{"compound": "NiC4N3", "space_group": "Fmmm", "method": "r²SCAN+rVV10", "calculated lowest direct bandgap [eV]": 1.27}
{"compound": "orthorhombic BaLu2O4", "space_group": "#63", "method": "HSE06", "calculated lowest direct bandgap [eV]": 4.44}
{"compound": "trigonal Er2O2Se", "space_group": "#164", "method": "HSE06", "remark": "4f levels left out", "calculated lowest direct bandgap [eV]": 3.23}
{"compound": "cubic S2Ti", "space_group": "#227", "method": "HSE06", "calculated lowest direct bandgap [eV]": 0.24, "calculated density [g/cc]": 3.17, "energy above the convex hull of competing phases [meV/atom]": 28, "experiment": "S2Ti (P-3m1): density = 3.21 g/cm³ (polycrystal)"}